Simulation summary

## NiNb (space group P4/mmm)
DFT-r2SCAN results
volumetric mass density: 8.978 g/cc
mean distance to the closest neighbouring atom: 2.703 angstrom
lattice constant a: 2.713 angstrom
unit-cell edge length c: 3.809 angstrom
average Nb-site bond length (12 nearest neighbors): 2.707 angstrom

## CdMgSi2P4 (space group I-4), (001) in-plane biaxial strain of +1.2%
DFT-HSE06 results
strain component in the direction normal to (001): -1.583 %

## MgTa3 (space group P4/mmm)
DFT-r2SCAN results
softest optical mode frequency at q = 0 (negative if unstable): 103.7 cm^-1

## Ga2Ag2TeS3 (space group C2)
DFT-HSE06 results
calculated direct gap E_g,dir: 1.914 eV